DFT results

| formula | space group | system | theory | remark | result |
|---|---|---|---|---|---|
| Tl2WMoO8 | Immm | - | WC | doubtful: it includes the strain energy of another functional's geometry | ΔE_mix vs. Cmmm MoTlO4 and Cmmm WTlO4 -2.776 meV per atom |
| PdPS | Pbcn | two-dimensional structure, 2 layers | HSE06+D3 | - | avg. NN distance rNN 2.160 angstrom; vertical height h between the lowest and highest atoms 10.97 angstrom; average interlayer spacing 6.851 angstrom |
| Hg2CdSeTe2 | C2 | In_Hg (next to 2 Se and 2 Te), 1 in 10 | HSE06 | - | calculated largest gap near EF 0.209 eV; calculated E_LUMO − E_HOMO 0.000 eV |
| WZn2O4 | C2/c | P_O (3-fold site), 1 in 16 | PBEsol | - | energy of substitution 5.04 eV |
| MgRuGa | - | (110) film, about 14 Å thick | HSE06 | - | DOS within ~0.2 eV of EF 0.322 states/eV per atom |
| ordered Ta0.25Nb0.75Al3 | P2/m | Ga_Al (site 1 of 6), 1 in 24 | LDA | - | DOS within ~0.4 eV of EF 0.177 states/eV per atom |
| Sn2PbTe3 | Immm | Va_Te^{×} (site 1 of 2), 30-atom cell, from the pure elements | r2SCAN | doubtful | E_form 2.17 eV |
| Y6Sb5Se | C2/m | - | optB88-vdW | - | DOS within ~0.4 eV of EF 0.241 states/eV per atom |
| Mg6SSe5 | C2/m | - | GAM | - | compression modulus 55 GPa |
| ZnMnIn2F6 | Fm-3m | Al_Zn, 1 in 4 | r2SCAN | doubtful: the moment doesn't fit the electron count, so bands are partly filled on this k-mesh | M_tot per cell 19.89 Bohr magnetons; largest atomic spin magnetic moment 4.420 Bohr magnetons |
| MoNbSeTe3 | P3m1 | Sb_Nb, 1 in 4 | PBEsol+DMFT | - | highest long-lived on-site d-electron moment in the paramagnetic (PM) phase 0.128 Bohr magnetons; max. instantaneous d moment 1.797 Bohr magnetons |
| Co2PdNi3 | C2/m | - | r2SCAN+rVV10 | doubtful: it includes the strain energy of another functional's geometry | E_form 0.05 eV per atom |
| Ga5MoHf2 | I4/mmm | N_i^{×}, 32-atom cell | optPBE-vdW | - | DOS within ~0.4 eV of EF 0.474 states/eV per atom |
| Ba3Cu6SiGe2 | C2/m | - | r2SCAN | - | DOS within ~0.4 eV of EF 0.388 states/eV per atom; ΔE_mix vs. R-3m BaCu2Si and R-3m BaCu2Ge 0.299 meV per atom |
| Ta2MoO6 | P42/mnm | (001) surface, 17.0 Å film | HSE06 | doubtful: the cell isn't fully relaxed | work function φ 3.55 eV |
| Ti12In3Sn | Pmmm | Zn substituting for In (site 1 of 2), 1 in 6 | r2SCAN | - | lattice constant a 5.205 angstrom; unit cell dimension b 5.211 angstrom; unit-cell edge length c 10.43 angstrom; average nearest-neighbor distance at the 12-coordinate dopant site 2.839 angstrom; change in cell volume per atom -1.325 % |
| CuPt2 | - | thin film exposing the (0001) face, about 13 Å thick, with Pd for the outermost Pt | PBEsol | - | DOS within ~0.2 eV of EF 0.968 states/eV per atom |
| VHf6As2 (10-10) | P-62m | 19.1 Å film | HISS | doubtful: it includes the strain energy of another functional's geometry | surface energy per unit area 1.44 J/m² |
| CrCuSr2O3S | P4/nmm | Ni_Cu, 25% Ni | r2SCAN | - | M_tot per cell 13 Bohr magnetons; largest atomic spin magnetic moment 2.440 Bohr magnetons |
| GaV4MgC2 (11-20) | P-6m2 | 5.8 Å film | r2SCAN+D3(BJ)-ATM | - | work function φ 3.62 eV |
| Sc3RhAl3Si2 | P-62m | (10-10) surface, 22.8 Å film | SevenNet-l3i5 (machine-learned potential) | - | surface energy per unit area 1.43 J/m² |
| NiMo4Ta5 (110) | P4/mmm | 9.0 Å film | HSE12s | - | DOS within ~0.2 eV of EF 0.577 states/eV per atom |
| InKP | C2/m | Li_i^{×}, 36-atom cell, from the pure elements | MS1 | doubtful: it includes the strain energy of another functional's geometry | E_form 0.94 eV |
| BaInGaO4 | Imma | - | PBEsol+D3 | doubtful: it includes the strain energy of another functional's geometry | ΔE_mix vs. Fd-3m BaIn2O4 and Fd-3m BaGa2O4 -1.708 meV per atom |